DFT results

| formula | symmetry | case | method | remark | γ_surf [J/m^2] |
|---|---|---|---|---|---|
| Zr2Ag2Al | P4/mbm, No. 127 | (110) surface plane | DFT-r2SCAN | - | 1.50 |
| K6Bi2O | Amm2, No. 38 | (111) surface plane | r2SCAN+rVV10 | - | 0.27 |
| Mg2CdSe3 | P-3m1 | (10-12) surface | DFT-r2SCAN | - | 0.37 |
| SrSn2Bi | P4/mmm | (221) surface | r2SCAN+rVV10 | - | 0.56 |
| Ca3(PO4)2 | R-3, No. 148 | (01-18) surface plane | DFT-r2SCAN | - | 0.85 |
| Zr14NbAg2Hg2Sn | P42/m, No. 84 | (100) surface plane | r2SCAN+rVV10 | - | 2.06 |
| Fe2Rh3Pd | P4/mmm, No. 123 | (001) surface plane | DFT-r2SCAN | - | 2.09 |
| V3WRe5Al | I4/mmm, No. 139 | (105) surface plane | DFT-r2SCAN | - | 3.59 |
| L21 Fe2NbAl | - | (111) surface plane, non-spin-polarized | DFT-r2SCAN | may be polar | 3.52 |
| Ag8Ru8O27 | R3m, No. 160 | (0001) surface plane | DFT-r2SCAN | - | 0.91 |
| Sr2HfO4 | P42/ncm, No. 138 | (110) surface plane | DFT-r2SCAN | - | 1.13 |
| La3Te3S | R3c | (21-31) surface | r2SCAN+rVV10 | - | 0.64 |
| CdIn2SnAs4 | I-42m, No. 121 | (102) surface plane | r2SCAN+rVV10 | - | 0.70 |
| Cd4(BH4)I7 | P3m1, No. 156 | (11-22) surface plane | r2SCAN+rVV10 | perhaps lowered by a distortion | 0.20 |
| Zr4W3Re5 | R-3m, No. 166 | (11-23) surface plane | DFT-r2SCAN | - | 3.12 |
| Nb2MoO8 | P1, No. 1 | (01-1) surface plane | DFT-r2SCAN | perhaps lowered by a distortion | 0.82 |